DFT results

PET-OMat-S (machine-learned potential) predicts that Ni1 Rh4 Si2 [R-3m] has a G_VRH of 83.92 GPa, a Young's modulus E in the Hill approximation of 221.8 GPa, a c11 of 317.8 GPa, a c12 of 174.9 GPa, a c13 of 142.8 GPa and a c33 of 312.9 GPa.

MACE-MPA-0 (machine-learned potential) gives CoPt2Pd [P4/mmm] a G_VRH of 83.57 GPa, a Young's modulus E in the Hill approximation of 223.2 GPa, a c11 of 372.6 GPa, a c12 of 125.5 GPa, a c13 of 186.0 GPa and a c33 of 298.9 GPa.

PET-OMAD-S (machine-learned potential) gives Si2 Ti2 Zr1 [P4/mbm] a G_VRH of 94.51 GPa, a Young's modulus E in the Hill approximation of 228.8 GPa, a c11 of 291.0 GPa, a c12 of 57.42 GPa, a c13 of 75.62 GPa and a c33 of 197.4 GPa.

PET-OMat-S (machine-learned potential) predicts that Ag3 Al3 Co2 [Cm] has a G_VRH of 27.57 GPa, a Young's modulus E in the Hill approximation of 76.72 GPa, a VRH Poisson's ratio of 0.391, a longitudinal wave velocity of the polycrystalline aggregate of 4.553 km/s, a S-wave velocity of the polycrystalline material of 1.924 km/s and a θ_D from the mean sound velocity of 265.2 K.